Computed values

formula; symmetry; system; theory; remark; log10 of the vacancy concentration per host atom required to trap 50% of the I at 100 °C; log10 of the vacancy concentration per host atom required to trap 50% of the I at 400 °C; log10 of the vacancy concentration per host atom required to trap 50% of the I at 800 °C
Ni₃Al; No. 221; V_Al–I complex; r²SCAN; "not checked against measurements; run without spin, though r2SCAN would give the crystal moments; the lowest interstitial has a host atom off its site, which may take a high barrier to reach; in the undisturbed crystal it would dissolve less, bind to vacancies much more strongly and perhaps move faster; the small cell strains the interstitial, raising its energy"; -86.7; -47.4; -29.2